Computed values

Calculations on F at the O position paired with the O vacancy in A-lanthanum(III) oxide (charge -3, spin 1, on the O site with 6 La at a mean 2.73 Å and the O site with 4 La at a mean 2.39 Å, about C1 symmetry) with r2SCAN on HSE06 geometries (remark: the ground state is unsure) yield a spin population summed over all F atoms of 0.07 electrons, a spin population summed over all La atoms of 1.33 electrons and a spin population summed over all O atoms of 0.60 electrons.
Calculations on F at the O position paired with W at the Hf position in HZO (Pc) (polar orthorhombic phase, Hf and Zr in alternate (001) planes, charge +1, spin 1, on the O site with 2 Hf and 1 Zr at a mean 2.11 Å, about C1 symmetry) with PBEsol on HSE06 geometries yield a spin population summed over all F atoms of 0.06 electrons, a spin population summed over all Hf atoms of 0.04 electrons, a spin population summed over all O atoms of 0.42 electrons, a spin population summed over all W atoms of 1.40 electrons and a spin population summed over all Zr atoms of 0.08 electrons.
Calculations on F at the O position paired with La at the Zr position in baddeleyite (zirconium oxide) (net charge +1, electron spin 1/2, host O site with 3 bonds to Zr averaging 2.09 Å, symmetry close to C1) with r2SCAN on HSE06 geometries (remark: a lower, rearranged state exists) yield a spin population summed over all F atoms of 0.00 electrons, a spin population summed over all La atoms of 0.03 electrons, a spin population summed over all O atoms of 1.00 electrons and a spin population summed over all Zr atoms of -0.03 electrons.
With HSE, we obtain for F at the O position paired with F at the O position in B1 magnesia (charge +1, spin 1/2, about D2h symmetry) (remark: this charge is never the stable one) a spin population summed over all F atoms of 0.19 electrons, a spin population summed over all Mg atoms of 0.53 electrons and a spin population summed over all O atoms of 0.27 electrons.
With PBEsol on HSE06 geometries, we obtain for Li at the Zn position paired with an interstitial F atom in IGZO (P2/m) (Ga and Zn arranged in rows, defect charge +1, total spin 3/2, approximate point group C1) a spin population summed over all F atoms of 0.06 electrons, a spin population summed over all Ga atoms of -0.03 electrons, a spin population summed over all In atoms of 0.00 electrons, a spin population summed over all Li atoms of 0.00 electrons, a spin population summed over all O atoms of 2.79 electrons and a spin population summed over all Zn atoms of 0.17 electrons.
With r2SCAN on HSE06 geometries, we obtain for F at the O position paired with N on the O site in sinoite (disilicon dinitride oxide) (spin-1/2 center with charge +1, near-Cs symmetry) a spin population summed over all F atoms of 0.00 electrons, a spin population summed over all N atoms of 0.98 electrons, a spin population summed over all O atoms of 0.01 electrons and a spin population summed over all Si atoms of 0.00 electrons.
Calculations on F at the O position paired with La at the Hf position in hafnium orthosilicate (I4₁/amd) (spin-1/2 center with charge -1, near-Cs symmetry) with r2SCAN on HSE06 geometries (remark: this charge is never the stable one) yield a spin population summed over all F atoms of 0.00 electrons, a spin population summed over all Hf atoms of 0.07 electrons, a spin population summed over all La atoms of 0.00 electrons, a spin population summed over all O atoms of 0.40 electrons and a spin population summed over all Si atoms of 0.53 electrons.
With HSE, we obtain for F at the N position paired with Li at the Ga position in wurtzite gallium(III) nitride (P6₃mc) (spin-1/2 center with charge +1, near-Cs symmetry) a spin population summed over all F atoms of 0.00 electrons, a spin population summed over all Ga atoms of -0.02 electrons, a spin population summed over all Li atoms of 0.03 electrons and a spin population summed over all N atoms of 0.99 electrons.